Calculated properties

Compound & Space group & System & Method & Remark & Result \\
\hline
anatase titania & I4₁/amd & Au substituting for Ti (AuTi) & G0W0@r2SCAN + r2SCAN relaxation energies & spin-orbit coupling matters here, and is left out; less sure for a partly filled d or f shell; a charge may not be stable; the host's gap is unsure; not converged with the cell's size; not checked against measurements & ε(0/+1) − E_v 1.86 eV; ε(-1/0) − E_v 1.69 eV \\
the reactant complex of the gas-phase silylation GaF3 + Si2H6 → Ga(SiH3)F2 + SiH3F & - & singlet & ωB97M-V//ωB97X-D3(BJ) & not checked against measurements & ΔH(298 K) relative to separated reactants -38.5 kJ mol⁻¹ \\